| Crystal | Space group | Case | Functional | Remark | Result |
|---|---|---|---|---|---|
| Sr2Ru2NiIrAs4 | C222, #21 | ε_biax = -3.6% in the (010) plane | DFT-r2SCAN | - | theoretical band gap 0.00 eV |
| Ca2AuAg | P4/mmm, #123 | - | DFT-r2SCAN | - | C13 37.75 GPa; C33 69.35 GPa; C44 22.00 GPa; Poisson's ratio (Voigt–Reuss–Hill average) 0.322; longitudinal sound speed in the polycrystalline material 3.353 km/s; polycrystalline transverse sound velocity 1.720 km/s |
| MnCo5Pd2 | I4/mmm | - | DFT-PBEsol | - | electronic density of states near the Fermi level (within about 0.2 eV) 1.109 states/eV per atom; near-E_F spin polarization -45.59 %; polycrystalline shear modulus in the Voigt-Reuss-Hill approximation 99.85 GPa; Young's modulus E in the Hill approximation 257.0 GPa; C11 369.8 GPa; C12 82.41 GPa |
| Na2Bi2O2SSe | P4mm, #99 | - | rev-vdW-DF2 | doubtful: it includes the strain energy of another functional's geometry | formation enthalpy -1.05 eV per atom |
| La2ScGa2 | Immm | - | DFT-HSE06 | - | formation enthalpy -0.53 eV per atom |
| In4SnPb3 | C222, #21 | - | DFT-HSE06 | - | electronic density of states near the Fermi level (within about 0.4 eV) 0.442 states/eV per atom; alloy formation enthalpy from the I41/amd parent compounds InSn and InPb 2.172 meV/atom |
| YHfIrZn | F-43m | - | PBEsol+SOC | - | atomic volume 18.7 Å3/atom |
| 2H-BaNiO3 | P63/mmc | +2% biaxial strain in the (0001) plane | DFT-PBEsol | - | frequency of the lowest Γ-point optical mode (negative values denote imaginary frequencies) -31.53 cm-1 |
| IrRh3 | Pm-3m, #221 | - | vdW-DF3-opt1 | - | atomic volume 13.8 Å3/atom |
| ordered CdS0.2Te0.8 | Imm2, #44 | - | SCAN+rVV10 | - | formation enthalpy -0.49 eV per atom |
| AgSi | P21/m, #11 | - | DFT-PBEsol | - | atomic volume 16.7 Å3/atom |
| TaNbIn | I4mm | - | DFT-PBEsol | without LO-TO splitting | highest Γ-point phonon frequency 200 cm-1 |
| YGa2AlN4 | Pmm2, #25 | - | DFT-PBEsol | - | atomic volume 12.5 Å3/atom |
| TiNb2GaC3 | R3m, #160 | - | DFT-PBEsol | without LO-TO splitting | highest Γ-point phonon frequency 647 cm-1 |
| BaCaIr2N2 | P-4m2 | - | DFT-PBEsol | - | Poisson's ratio (Voigt–Reuss–Hill average) 0.302; longitudinal sound speed in the polycrystalline material 4.637 km/s; polycrystalline transverse sound velocity 2.468 km/s; Debye temperature derived from elastic moduli 312.7 K |
| InMoO4F | C2/m, #12 | ε_[001] = +3%, uniaxial | DD-r2SCANH | - | theoretical band gap 7.37 eV |